formula; space group; functional; result
MgPd6Al8; R-3; r²SCAN; C15 -5.4 GPa
Y5RuCu4; P4/mmm; r²SCAN; "C11 142 GPa; C12 52.1 GPa; C13 52.9 GPa; C33 132 GPa; C44 37.8 GPa; C66 33.6 GPa"